AlCl3-adsorbed α-cristobalite SiO2 (101) surface, 4.9 single silanol groups/nm², coverage 0.61 × 10¹⁴ cm⁻², molecular state / CCSD(T)-corrected RPA+rSE//r²SCAN+rVV10 (remark: not checked against measurements; counts from the monomer, though the vapour can be largely dimers) / E_ads (negative for stable adsorption) -1.66 eV
HfCl4 on hydroxylated α-Al2O3(1-102) (4.1 terminal OH, 4.1 bridging OH per nm²), coverage 0.82 × 10¹⁴ cm⁻², molecular state / rev-vdW-DF2//r²SCAN+rVV10 (remark: not checked against measurements; a bond of the surface opens) / E_ads (negative for stable adsorption) -2.82 eV
pyridine adsorbed on Si(100)-(2×1), with one F on each dimer atom, coverage 0.85 × 10¹⁴ cm⁻², molecular state / r²SCAN+rVV10 (remark: not checked against measurements; at best metastable, as a reacted form is lower in r2SCAN+rVV10) / E_ads (negative for stable adsorption) -0.66 eV